DFT results

Within r2SCAN meta-GGA, In2Cu4TiSc in P4/mmm, No. 123 is found to have an electrical resistivity at 300 K of 14.9 μΩ·cm.
NiPtMo2 in Pmmm, No. 47 was studied in DFT (PBEsol), where its electrical resistivity at 300 K equals 16.5 μΩ·cm.
Within r2SCAN meta-GGA, YSr2S3 in P-3m1, No. 164 is found to have an electrical resistivity at 300 K of 38.6 μΩ·cm.
Within r2SCAN meta-GGA, GaV2C in R-3m, No. 166 is found to have an electrical resistivity at 300 K of 24.8 μΩ·cm.